Within r²SCAN+rVV10, the clean Al(111) surface after uptake of 4.8 N atoms/nm² (0.83 nm² cell) (remark: a rebuilt layer, which a real surface needn't reach; from a provisional projection) is found to have a bond-averaged N-Al ICOHP for added N atoms with Al coordination number 3 of -6.56 eV and a mean nitrogen–aluminum bond order (ICOBI) for added nitrogen bound to 3 Al of 0.78.